- YScCu<sub>2</sub>O<sub>4</sub> [P-3m1, no. 164], (11-20) face, 6.7 Å thick film: PBEsol electron affinity 1.95 eV
- Mg4SeSTe2 [I-4]: GLLB-SC computed energy gap 4.59 eV
- LiGaMn<sub>2</sub>O<sub>6</sub> [R3, no. 146], neutral O vacancy (site 1 of 2), supercell of 40 atoms: r2SCAN mean outward relaxation of the nearest neighbours around the defect 0.115 Å, maximum displacement of a host atom from its unrelaxed position 0.216 Å
- Hg<sub>3</sub>Zn<sub>5</sub>S<sub>4</sub>Te<sub>4</sub> [Pm, no. 6], neutral Hg self-interstitial, 32 atoms per supercell, pure elements as reference: PBEsol ΔE<sub>f</sub> 1.89 eV
- ZrTi<sub>6</sub>Ge<sub>4</sub> [C2/m, no. 12], Al dopant on a Ge site (10-fold site), 1-in-12 replacement: LDA density of electronic states g(E) within roughly 0.4 eV on either side of the Fermi level 1.004 states/eV per atom
- HfRuGe [Cc, no. 9], Sn dopant on a Ge site (next to 3 Hf and 6 Ru), 1-in-12 replacement: r²SCAN+SOC (remark: doubtful: it includes the strain energy of another functional's geometry) energy of substitution 1.11 eV
- Cd<sub>2</sub>HgTe<sub>3</sub> [P-4m2, no. 115], neutral antisite Te on the Hg sublattice, 24 atoms per supercell, pure elements as reference: PET-OMat-S (machine-learned potential) ΔE<sub>f</sub> 1.29 eV
- Ge2STe [Pmc21]: DD-r²SCANH computed largest energy gap near the Fermi level 1.083 eV, computed HOMO-LUMO gap 1.083 eV
- CdHg<sub>4</sub>Zn<sub>3</sub>Te<sub>8</sub> [Cm, no. 8], Sb dopant on a Hg site (site 1 of 4), 1-in-12 replacement: HSE06 computed HOMO-LUMO gap 0.000 eV
- Ca<sub>2</sub>PdCuAl<sub>4</sub> [Amm2, no. 38], (010) face, 4.2 Å thick film: HISS electron work function 3.10 eV
- FeNiTe [P-3m1, no. 164]: LDA incompressibility 65 GPa
- Tl<sub>3</sub>Cd<sub>2</sub>I<sub>7</sub> [Pbam, no. 55], (010) face, 7.4 Å thick film: LDA ionization potential 5.76 eV
- BaTeSe<sub>2</sub> [C2/c, no. 15], (001) face, 7.2 Å thick film: PBEsol ionization potential 4.62 eV
- Er<sub>2</sub>RuAu<sub>3</sub>Sn<sub>2</sub> [P-4m2, no. 115]: PBEsol ΔH<sub>f</sub> -0.51 eV atom⁻¹
- CoPdHf<sub>3</sub>Si<sub>4</sub> [Cm, no. 8]: rMS-RPBEl (remark: doubtful: it includes the strain energy of another functional's geometry) ΔH<sub>f</sub> -0.71 eV atom⁻¹
- Au<sub>5</sub>Ag<sub>2</sub>In<sub>3</sub> [C2/c, no. 15], (001) face, 7.7 Å thick film: r2SCAN E<sub>surf</sub> 0.79 J/m²